Simulation summary

scheelite HfGeO4
functional: r²SCAN+rVV10
density: 8.50 g/cm3
formation energy ΔEcp relative to the most competing phases: -20 meV per atom
cohesive energy: 6.59 eV atom⁻¹

SrLaBr5 [P63/m]
functional: r2SCAN meta-GGA
density: 4.70 g/cm3
formation energy ΔEcp relative to the most competing phases: 14 meV per atom
cohesive energy: 4.11 eV atom⁻¹

Pa2O2N [P-3m1]
functional: r2SCAN meta-GGA
density: 11.89 g/cm3
formation energy ΔEcp relative to the most competing phases: 166 meV per atom
cohesive energy: 7.49 eV atom⁻¹
N(EF): 0.84 per eV per atom

BaPr2S4 [P2/m]
functional: r2SCAN meta-GGA
density: 4.05 g/cm3

YMg2 [Fd-3m]
functional: r2SCAN meta-GGA
density: 2.93 g/cm3
formation energy ΔEcp relative to the most competing phases: -7 meV per atom
cohesive energy: 2.62 eV atom⁻¹
N(EF): 0.96 per eV per atom

Th2Si [I4/m]
functional: r2SCAN meta-GGA
density: 9.99 g/cm3
formation energy ΔEcp relative to the most competing phases: 13 meV per atom
cohesive energy: 6.07 eV atom⁻¹
N(EF): 0.63 per eV per atom

TlBaO3 [Imma]
functional: r2SCAN meta-GGA
density: 8.19 g/cm3
formation energy ΔEcp relative to the most competing phases: 150 meV per atom
cohesive energy: 4.02 eV atom⁻¹
N(EF): 0.28 per eV per atom

ThSi2N4 [I-4]
functional: r2SCAN meta-GGA
density: 6.22 g/cm3
cohesive energy: 6.35 eV atom⁻¹